{"formula": "a-HfO2 slab with 6.7 surface OH per nm²", "case": "trichloro(cyclopentadienyl)hafnium adsorbed on a full inhibitor layer of butanethiol (bound by BuSH + OH* → C4H9S* + H2O; 3.3 per nm²), 1.19 nm² cell, gas at 10 Pa", "xc": "transition-state theory on rev-vdW-DF2//r2SCAN+rVV10", "remark": "not checked against measurements; one patch of a glass that a learned potential made; with estimated vibrations", "log10 of the equilibrium fractional coverage by the intact molecule at 250 °C, ignoring reactions": -3.7}
{"formula": "a-SiO2 slab with 4.1 surface OH per nm²", "case": "HfCl4 adsorbed on a full inhibitor layer of octylphosphonic acid (bound by OctPO3H2 + OH* → PC8H18O3* + H2O; 4.1 per nm²), 1.45 nm² cell, gas at 10 Pa", "xc": "transition-state theory on ωB97M-V//r2SCAN+rVV10", "remark": "not checked against measurements; one patch of a glass that a learned potential made; the slab has a lower form; with estimated vibrations", "log10 of the equilibrium fractional coverage by the intact molecule at 250 °C, ignoring reactions": -8.2}
{"formula": "bare Cu(110) slab", "case": "bis(ethylcyclopentadienyl)ruthenium adsorbed on a full inhibitor layer of (dimethylamino)trimethylsilane (bound by SiMe3(NMe2) → SiC5H14N* + ½ H2; 1.9 per nm²), less one molecule per cell,, 1.08 nm² cell, gas at 10 Pa", "xc": "transition-state theory on r2SCAN+rVV10", "remark": "not checked against measurements; with estimated vibrations", "log10 of the equilibrium fractional coverage by the intact molecule at 250 °C, ignoring reactions": 0.0}
{"formula": "clean TiN(100) surface", "case": "Mo(CO)6 adsorbed on a full inhibitor layer of pyridine (bound by pyridine → C5H4N* + ½ H2; 4.5 per nm²), less one molecule per cell,, 1.78 nm² cell, gas at 10 Pa", "xc": "transition-state theory on optB88-vdW//r2SCAN+rVV10", "remark": "not checked against measurements; its electronic state is in doubt; with estimated vibrations", "log10 of the equilibrium fractional coverage by the intact molecule at 250 °C, ignoring reactions": -7.0}
{"formula": "bare W(110)", "case": "Mo(CO)6 adsorbed on a full inhibitor layer of benzenethiol (bound by PhSH → C6H5S* + ½ H2; 2.0 per nm²), less one molecule per cell,, 1.48 nm² cell, gas at 10 Pa", "xc": "transition-state theory on optB88-vdW//r2SCAN+rVV10", "remark": "not checked against measurements; the adsorbed molecule has taken so much charge that it has all but reacted; with estimated vibrations", "log10 of the equilibrium fractional coverage by the intact molecule at 250 °C, ignoring reactions": 0.0}
{"formula": "bare Ru(10-10) slab", "case": "HfCl4 adsorbed on a full inhibitor layer of (dimethylamino)trimethylsilane (bound by SiMe3(NMe2) → SiC5H14N* + ½ H2; 2.2 per nm²), less one molecule per cell,, 0.92 nm² cell, gas at 10 Pa", "xc": "transition-state theory on rev-vdW-DF2//r2SCAN+rVV10", "remark": "not checked against measurements; its electronic state is in doubt; r2SCAN+rVV10's magnetism here may be an artefact; with estimated vibrations", "log10 of the equilibrium fractional coverage by the intact molecule at 250 °C, ignoring reactions": 0.0}